DFT results

| Formula | Symmetry | Theory | Remark | Excess enthalpy over a mechanical mixture of Cm InAl2NAs2 and Cm InGa2NAs2 [meV per atom] |
|---|---|---|---|---|
| InAlGaNAs2 | No. 1 | mBEEF | doubtful: it includes the strain energy of another functional's geometry | 11.93 |